Simulation summary

Ge₃Se₂S (space group C2/m)
functional: r²SCAN
mean Ge Bader volume: 17.5 Å³
mean Se Bader volume: 26.0 Å³
mean S Bader volume: 23.7 Å³

Tl2Sn3Te4 (space group C2/m)
functional: r2SCAN+rVV10
E_f: -0.26 eV per atom

ScAu₂In₂ (space group Pmmn)
functional: r²SCAN
principal component of the electric field gradient at the scandium site: -1.83 ×10²¹ V/m²
(Vxx − Vyy)/Vzz at the Sc site: 0.75
size of the Sc NMR quadrupolar coupling CQ: 9.74 MHz
highest-frequency Sc NQR line: 1.96 MHz

C₂₄H₂₄Cu₂N₆O₁₂ (space group P1̄)
functional: HSE
max. abs. magnetic moment per Cu atom (within atomic spheres): 0.75 Bohr magnetons